a Ge vacancy near the SiO2/strained Si0.5Ge0.5(001) interface (in-plane lattice parameter of Si) (9.0 Å into the Si0.5Ge0.5 from interface 2, at a site bonded to 2 Ge + 2 Si) was studied in HISS (remark: one site in one model; one charge is only metastable; the defect moves or rebonds away from this site; the same calculation in HSE06 missed its lab check), where its -3/-4 CTL relative to the Si0.5Ge0.5 VBM equals 1.63 eV.